Compound  Space group  Case  Method  Remark  Isotropic hyperfine parameter a for ¹⁸³W [MHz]
monoclinic hafnium oxide  P2₁/c  Sn–W defect pair (SnHf–WHf), charge +1, spin 1/2, about C1 symmetry, nucleus: W with 7 O at 1.93 to 2.21 Å, part of the defect and with the most spin  PBEsol on HSE06 geometries  transition-metal guests' couplings missed their lab check; much of the isotropic part may be the PAW potential's error; the PAW potential made test molecules' isotropic parts too large; the orbital term is left out, and may be large; the isotropic part lacks core polarization  -113